Formula & Symmetry & Method & Density of states within about 0.2 eV of the Fermi energy [states/eV per atom] & Mean Fermi speed [10⁵ m/s] & Spin polarization around the Fermi energy [%] & max. atomic spin moment m_s [μB] \\
\hline
tetragonal intermetallic Co2PtNi & I4/mmm, tetragonal & r2SCAN+rVV10 & 0.711 & 4.412 & -61.16 & 2.075 \\